IrLi2I3Br3 (P1, #1) by PBEsol+SOC (remark: doubtful: it includes the strain energy of another functional's geometry) -> formation energy referenced to the P-31m phases of Li2IrBr6 and Li2IrI6 -0.55 meV/atom
IrLi2I5Br (Cm, #8) by MACE-MPA-0 (machine-learned potential) (remark: doubtful: it includes the strain energy of another functional's geometry) -> formation energy referenced to the P-31m phases of Li2IrBr6 and Li2IrI6 1.629 meV/atom